hydrogen transfer from HCHO* to the Sc/Si-terminated ScSi(010) surface (c < a < b axis convention) to give HCO* and H* was studied in r2SCAN+rVV10//rev-vdW-DF2 (remark: not checked against measurements; the program warned about an electronic state), where its reaction energy with each species adsorbed separately equals 0.09 eV.

An O atom (neighbours Ga at 1.90 Å (which has 3 O), Zn at 1.94 Å (4 O), In at 2.13 Å (5 O); 1.94 Å from the defect) at an O vacancy (charge 0; the missing O was bonded to 2 In, 1 Ga and 1 Zn; nearest metals Ga at 1.6 Å, In at 1.7 Å, Zn at 2.1 Å, In at 2.5 Å and In at 3.5 Å) in non-crystalline In–Ga–Zn oxide with [In]:[Ga]:[Zn] = 2:3:1 was studied in LAK ΔSCF on r2SCAN geometries (remark: not checked against measurements; a learned potential made the glass), where its O 1s XPS binding energy shift vs. the mean over O atoms in the defect-free film equals -0.39 eV.